HSE06 gives the La$_\text{Hf}$–W$_\text{Hf}$ center in HZO (Pc, no. 7) (polar orthorhombic phase, Hf and Zr in alternate (001) planes, charge -1, spin 1, about C1 symmetry, nucleus: O with 2 Zr at 2.08 to 2.34 Å, 1 W at 2.12 Å, 1 Hf at 2.21 Å and 1 O at 2.39 Å, 2.12 Å from the atom with the most spin) an isotropic part of the ¹⁷O hyperfine tensor of 1.00 MHz, an electron–nuclear dipolar coupling constant T for ¹⁷O (A∥ = A$_{iso}$ + 2T) of 2.33 MHz, an eQV_zz/h at the ¹⁷O nucleus of -2.85 MHz, an asymmetry of the EFG tensor of 0.55, an integrated spin magnetization in the atom's Voronoi volume of 0.046 electrons and a spin-up minus spin-down p occupation in the atom's PAW sphere of 0.008 electrons. RPBE gives the O$_\text{i}$–v$_\text{Al}$ center in zirconium trialuminide (I4/mmm, no. 139) (vacancy on the 4d Al site, D023 structure) (remark: not checked against measurements) a formation energy above that of the most favorable O site, at the Al-rich extreme where the formation energy of a native defect falls to zero of 2.69 eV, a formation energy above that of the most favorable O site, at the Zr-rich extreme where the formation energy of a native defect falls to zero of 1.11 eV and a formation energy relative to the most stable O site, at the midpoint of the chemical potential range of 1.52 eV. r2SCAN ΔSCF gives the Al$_\text{C}$–Sn$_\text{C}$ center in diamond (carbon) (charge +1, atom: Al with 9 C at 1.80 to 2.11 Å and 1 Sn at 2.30 Å, part of the defect) (remark: such values missed their lab check, which had only other elements; one k-point can split like atoms by about 0.3 eV) an Al 2p core-level shift with respect to Al_C in the -1 charge state of 5.41 eV, an initial-state contribution to the Al 2p core-level shift relative to substitutional Al on the C site in charge state -1 of 5.43 eV and an Al 2p XPS shift due to final-state effects (referenced to aluminum substituting for carbon in the -1 charge state) of -0.02 eV. rev-vdW-DF2 predicts that the reaction Ru(MeCp)2* → Ru(MeCp)* + (MeCp)* on Ru(0001) precovered with 1.3 (MeCp) per nm² (1.59 nm² cell) (remark: DFT didn't follow the whole path) has a breaking Ru-C bond distance at the TS of 2.21 Å, a TS imaginary mode frequency with a frozen slab (absolute value) of 108 1/cm, a net Bader charge on the adsorbate in the activated complex of -0.31 e and a ZPVE correction to the forward barrier height of -0.10 eV.